We ran r2SCAN + SOC on valence-band holes in Cu2AlBS4 [#82] and found that its thermopower at 300 K for a doping level of 1e+18 cm⁻³ is 616 uV/K, its thermopower at 300 K for a doping level of 1e+19 cm⁻³ is 420 uV/K, its thermopower at 300 K for a doping level of 1e+20 cm⁻³ is 246 uV/K and its thermopower at 300 K for a doping level of 1e+21 cm⁻³ is 122 uV/K.
When WRh3 [#194] is calculated with PBEsol + SOC, the plasma frequency is 4.4 eV, the r.m.s. band velocity at the Fermi level is 0.36 ×10⁶ m/s, the N(E_F) for both spins is 0.78 per eV per atom, the λ_e-ph is 0.37, the transport EPC parameter is 0.36 and the phonon energy ħω where cumulative λ_tr(ω) reaches λ_tr/2 is 22 meV.
We ran DFT (r2SCAN) on Ca2AlTiSi2O9F [#1] and found that its F_vib(50 K) is 84 meV atom⁻¹, its F_vib(100 K) is 83 meV atom⁻¹, its F_vib(200 K) is 76 meV atom⁻¹, its F_vib(298 K) is 64 meV atom⁻¹, its F_vib(600 K) is -7 meV atom⁻¹ and its F_vib(1000 K) is -154 meV atom⁻¹.
We ran DFT (r2SCAN) on Ca2VN3 [#15] (300 K) and found that its median heat-carrier MFP is 14 nm, its median group speed of heat-conducting phonon modes is 3.4 km s⁻¹ and its median relaxation time τ of the heat carriers is 3.8 ps.
When MgZn2BeO4 [I-42m] is calculated with DFT (r2SCAN), the averaged LO-phonon energy E_LO is 84 meV.
We ran DFT (r2SCAN) on silver zinc phosphate [#14] (300 K) and found that its frequency below which phonons contribute 50% of κ_L in 100 nm grains is 38 1/cm and its frequency below which phonons contribute 90% of κ_L in 100 nm grains is 161 1/cm.
We ran r2SCAN+U on spinel magnesium ferrite (600 K) and found that its median heat-carrier MFP is 59 nm, its median group speed of heat-conducting phonon modes is 4.2 km s⁻¹ and its median relaxation time τ of the heat carriers is 14 ps.
When indium monosulfide [#187] is calculated with r2SCAN and r2SCAN+rVV10, the static dielectric constant is 8.8.